Calculated properties

With ωB97M-V/SMD//B3LYP-D4 with no outer waters, we obtain for aqueous-phase [Zn(SO3)(H2O)5] (octahedral, singlet, ligand bound by 1 O; ligand, in any protonation state: sulfite) a Wiberg bond order from Zn to the ligand's O of 0.18, a lowest Wiberg bond order from Zn to water of 0.10 and a highest Wiberg bond order from Zn to water of 0.11.

With r2SCAN+rVV10, we obtain for Al(CH3)3 on a clean Ru(0001) slab (coverage 0.99 per nm², intact) (remark: this method missed its lab check; counts from the monomer, though the vapour can be largely dimers; at best metastable, as a reacted form is lower in r2SCAN+rVV10) an adsorption energy (negative if bound) of -2.29 eV.

Calculations on O interstitial in amorphous InGaZnO4 (cooling rate 270 K/ps) (at a site where it rests at charge 0 as a peroxide ion, with O bonded to Ga at 1.90 Å, Ga at 2.04 Å, and O bonded to In at 2.31 Å, Zn at 2.31 Å, In at 2.63 Å) with HSE06 (relaxed in HSE06) (remark: a learned potential made the glass; not checked against measurements, and a related check on crystals missed; one site in one model) yield an effective correlation energy U of -0.86 eV.

Calculations on an O atom (bonded to 1 In, 1 Ga and 2 Zn at 1.84 to 2.14 Å) in amorphous oxide with a metal composition of In:Ga:Zn = 1:4:1 (defect-free, quenched sample 2) with LAK on r2SCAN geometries (remark: such values missed their lab check; a learned potential made the glass) yield a quadrupole coupling C_Q of ¹⁷O of 2.97 MHz.